PoRuSe (Pca21) | HSE06 with spin-orbit coupling | energy gap Eg from the HSE06 hybrid functional with spin–orbit interaction: 0.46 eV | spin splitting at the top of the valence band with the HSE06 hybrid functional: 280 meV | spin splitting at the bottom of the conduction band with the HSE06 hybrid functional: 11 meV | HSE06 k-linear spin-splitting coefficient at the CBM: 0.38 eV Å | relative weight of the Rashba component in the HSE06 conduction-band-edge spin texture: 0.00 % | uniaxial spin fraction at the CB edge (HSE06): 53 %
Cu6GeAs (Fm-3m) | r2SCAN | formation energy from the elements: 0.04 eV per atom
B4CaLa2O12Th (P-1) | r2SCAN | total magnetic moment per atom: 0.00 μB per atom
yttrium chromate(V) (YCrO4) (I41/a) | HSE06 | calculated bandgap: 1.91 eV
FeOF (Pnma) | r2SCAN+U | average volume per atom: 11.4 A^3/atom
InS2Sn (P4/mmm), (102) facet | r2SCAN+rVV10 | surface energy: 0.22 J/m^2
Ta3C (R-3c) | r2SCAN | average volume per atom: 15.1 A^3/atom
SbSn2Tl (P4/mmm) | r2SCAN+rVV10 | average volume per atom: 27.8 A^3/atom
CaCu2Sn2Te4 (I-4m2), (101) facet | r2SCAN+rVV10 | surface energy: 0.47 J/m^2
Cs2F4HfO2 (C2) | HSE06 | calculated direct band gap: 5.68 eV
Ba2TiMoO6 (Fm-3m) | r2SCAN | largest atomic magnetic moment: 0.83 μ_B | volume magnetization μ0M: 0.00 T | magnitude of the spin polarization at the Fermi level: 0.00 % | energy change from FM to the most stable non-FM ordering: -79 meV per magnetic atom
Sc3InN2 (P63/mmc) | r2SCAN | total magnetic moment per atom: 0.00 μB per atom